1. TaTiW5Mo [R3m]: DFT-r2SCAN density of states N(E) averaged over approximately E_F ± 0.2 eV 0.549 states/eV per atom
2. VTaSe4 [P-6m2], (0001)-plane biaxial strain: +1.6%: LDA (VWN) density of states N(E) averaged over approximately E_F ± 0.2 eV 0.760 states/eV per atom, spin polarisation of the electronic states near the Fermi level -23.52 %, max. atomic spin moment m_s 0.704 μB
3. ordered Li0.5Na0.5O [P4/mmm]: DFT-PBEsol density of states N(E) averaged over approximately E_F ± 0.2 eV 2.013 states/eV per atom
4. Ta2VTiSi4 [Pmm2], applied [010]–[001] shear of +6.75%: SCAN density of states N(E) averaged over approximately E_F ± 0.2 eV 0.443 states/eV per atom
5. Co4HfZrSi4 [C2/m], (010)-plane biaxial strain: +2%: DFT (LDA) density of states N(E) averaged over approximately E_F ± 0.2 eV 0.541 states/eV per atom
6. PdHf2 [Fm-3m], at the lattice parameters of PdAl2: rev-vdW-DF2 density of states N(E) averaged over approximately E_F ± 0.2 eV 1.159 states/eV per atom, average electron speed at the Fermi level 4.171 10⁵ m/s
7. LiZrPt2 [Fm-3m], at 4 gigapascals: PW91 density of states N(E) averaged over approximately E_F ± 0.2 eV 0.477 states/eV per atom, average electron speed at the Fermi level 7.448 10⁵ m/s
8. FeCoPdNi [Pmmm], +3% [010] uniaxial strain: DFT-PBE density of states N(E) averaged over approximately E_F ± 0.2 eV 0.743 states/eV per atom, spin polarisation of the electronic states near the Fermi level -60.38 %, max. atomic spin moment m_s 2.927 μB, strain energy E_s 4.290 meV per atom, uniaxial stress (+ tensile, − compressive) 3.947 GPa
9. ordered Hf0.5Zr0.5Si [Pmc2_1], applied [001]–[010] shear of +1.2%: DFT-r2SCAN density of states N(E) averaged over approximately E_F ± 0.2 eV 0.229 states/eV per atom
10. Ti3GaN4 [Pm-3m], at the lattice parameters of ScTi3N4: DFT-PBE density of states N(E) averaged over approximately E_F ± 0.2 eV 0.466 states/eV per atom
11. TiTaAl4 [F222]: DFT-PBEsol density of states N(E) averaged over approximately E_F ± 0.2 eV 1.089 states/eV per atom, max. atomic spin moment m_s 0.000 μB
12. WRuIrCo [Pmmm]: DFT-r2SCAN density of states N(E) averaged over approximately E_F ± 0.2 eV 0.481 states/eV per atom, average electron speed at the Fermi level 4.996 10⁵ m/s
13. Cu6AlGe [Pmm2]: r²SCAN+D3(BJ) density of states N(E) averaged over approximately E_F ± 0.2 eV 0.265 states/eV per atom
14. IrPtCoAl3 [P4mm], +1.6% [100] uniaxial strain: DFT (LDA) density of states N(E) averaged over approximately E_F ± 0.2 eV 0.427 states/eV per atom
15. ScN [Fm-3m], at the lattice parameters of NbN: DFT-PBEsol density of states N(E) averaged over approximately E_F ± 0.2 eV 0.037 states/eV per atom, Hill shear modulus 193.8 GPa, E_Hill 471.0 GPa, second-order elastic constant C11 571.3 GPa, second-order elastic constant C12 128.2 GPa, second-order elastic constant C44 177.1 GPa
16. C54 TiSi2 [Fddd]: LAK density of states N(E) averaged over approximately E_F ± 0.2 eV 0.335 states/eV per atom
17. MnRuP2 [P2_1/m], (100)-plane biaxial strain: -4.5%: AM05 density of states N(E) averaged over approximately E_F ± 0.2 eV 0.360 states/eV per atom
18. ScVSe2Te2 [P-6m2], -1% biaxial strain in the (0001) plane: PBE+D3(BJ) density of states N(E) averaged over approximately E_F ± 0.2 eV 0.531 states/eV per atom, spin polarisation of the electronic states near the Fermi level -31.05 %, max. atomic spin moment m_s 0.805 μB, strain energy E_s 1.318 meV per atom, ⟨σ_∥⟩ (tension positive) -1.005 GPa
19. ordered W0.25Mo0.75 [P2/m]: rVV10 density of states N(E) averaged over approximately E_F ± 0.2 eV 0.572 states/eV per atom, average electron speed at the Fermi level 6.911 10⁵ m/s
20. ordered In0.8Ga0.2Sb [R3m]: DFT-r2SCAN (remark: doubtful) density of states N(E) averaged over approximately E_F ± 0.2 eV 0.021 states/eV per atom
21. NbWS2Se2, 2D sheet, under an in-plane biaxial strain of -0.75%: DFT (LDA) density of states N(E) averaged over approximately E_F ± 0.2 eV 0.573 states/eV per atom
22. GaInN2 [P4/mmm]: PBE+SOC (remark: doubtful: the average over energy may be far from the value at the Fermi level itself, and can even change the other way) density of states N(E) averaged over approximately E_F ± 0.2 eV 0.122 states/eV per atom
23. TaNb2Si6 [C222]: r²SCAN+rVV10 density of states N(E) averaged over approximately E_F ± 0.2 eV 0.355 states/eV per atom
24. RbBiRu2O6 [P4/mmm]: DFT-PBE density of states N(E) averaged over approximately E_F ± 0.2 eV 0.491 states/eV per atom
25. SmS [Fm-3m], -2% [110] uniaxial strain: WC density of states N(E) averaged over approximately E_F ± 0.2 eV 3.866 states/eV per atom, average electron speed at the Fermi level 0.546 10⁵ m/s, spin polarisation of the electronic states near the Fermi level 95.44 %, max. atomic spin moment m_s 5.623 μB
26. Zr3As [P63/mmc]: MS2 density of states N(E) averaged over approximately E_F ± 0.2 eV 1.056 states/eV per atom
27. Nb2WCN2 [P3m1]: DFT-PBEsol density of states N(E) averaged over approximately E_F ± 0.2 eV 0.193 states/eV per atom
28. Co6TaGeSi [P-6], spins ferromagnetic: DFT (LDA) density of states N(E) averaged over approximately E_F ± 0.2 eV 1.125 states/eV per atom, spin polarisation of the electronic states near the Fermi level -22.09 %, max. atomic spin moment m_s 0.510 μB
29. BiPTe [P3m1]: optB88-vdW density of states N(E) averaged over approximately E_F ± 0.2 eV 0.055 states/eV per atom
30. Co4Ni3Cu [Pmmm]: WC density of states N(E) averaged over approximately E_F ± 0.2 eV 1.146 states/eV per atom, spin polarisation of the electronic states near the Fermi level -72.85 %, max. atomic spin moment m_s 1.615 μB
31. CrMoN2 [P-3m1], (0001)-plane biaxial strain: +3%: DFT-PBE (remark: doubtful) density of states N(E) averaged over approximately E_F ± 0.2 eV 0.732 states/eV per atom, average electron speed at the Fermi level 3.975 10⁵ m/s, strain energy E_s 30.97 meV per atom, ⟨σ_∥⟩ (tension positive) 17.22 GPa
32. SbGa3P3As [Cm]: DFT-PBE density of states N(E) averaged over approximately E_F ± 0.2 eV 0.102 states/eV per atom